Computed values

formula	symmetry	system	method	result
MoBi6O12	R-3	-	HSE06	lattice parameter a 10.47 Å; lattice constant c 9.340 Å
Zr3Mo3N4	R32	V substituting for Zr, 1 in 12	r²SCAN	lattice parameter a 5.269 Å; lattice constant c 15.65 Å; mean distance between the dopant and its 4 nearest neighbours 2.151 Å; change in average atomic volume -1.314 %
Cd2ZnS2Se	Cm	-	r²SCAN	lattice parameter a 7.135 Å; b-axis lattice constant 12.24 Å; lattice constant c 4.098 Å
MgAgAs-type PtTiGe	-	magnesium substitutional on titanium, 1 in 8	r²SCAN	lattice parameter a 5.965 Å; mean distance between the dopant and its 4 nearest neighbours 2.648 Å; change in average atomic volume 0.786 %
Ge13Si	R3	Sn substituting for Ge (site 5 of 5), 1 in 52	r²SCAN	lattice parameter a 10.61 Å; lattice constant c 9.824 Å; mean distance between the dopant and its 4 nearest neighbours 2.586 Å; change in average atomic volume 0.883 %
AlIr2HfSr	I-4m2	-	r²SCAN	lattice parameter a 4.269 Å; lattice constant c 11.39 Å; density 10.84 g cm⁻³; average distance from each atom to its closest neighbor 2.759 Å; min. internuclear distance 2.625 Å
NiNbHfSi2	C2/m	manganese substitutional on nickel, 1 in 6	r²SCAN	lattice parameter a 9.538 Å; b-axis lattice constant 3.834 Å; lattice constant c 9.261 Å; mean distance between the dopant and its 4 nearest neighbours 2.294 Å; change in average atomic volume 0.286 %
h-GaTe	-	carbon substitutional on gallium, 1 in 16	rVV10	lattice parameter a 4.133 Å; lattice constant c 16.72 Å; mean distance between the dopant and its 4 nearest neighbours 2.302 Å; change in average atomic volume -2.429 %
ZrIr2Zn	Fm-3m	Ru substituting for Ir, 1 in 16	r²SCAN	lattice parameter a 6.299 Å; mean distance between the dopant and its 8 nearest neighbours 2.710 Å; change in average atomic volume -0.187 %
Sn3In3Cu4Sb2	Cm	-	r²SCAN	lattice parameter a 7.849 Å; b-axis lattice constant 4.506 Å; lattice constant c 15.12 Å; density 7.560 g cm⁻³; average distance from each atom to its closest neighbor 2.747 Å; average bond length from Sb to its 4 closest atoms 2.765 Å
Ti4VGe3	C2/c	W substituting for V, 1 in 4	r²SCAN	lattice parameter a 11.11 Å; b-axis lattice constant 9.912 Å; lattice constant c 5.026 Å; mean distance between the dopant and its 6 nearest neighbours 2.574 Å; change in average atomic volume 0.496 %
Zr2BiNaO6	R3	antimony substitutional on bismuth, 1 in 4	HSE06	lattice parameter a 5.732 Å; lattice constant c 14.43 Å; mean distance between the dopant and its 6 nearest neighbours 2.332 Å; change in average atomic volume 0.401 %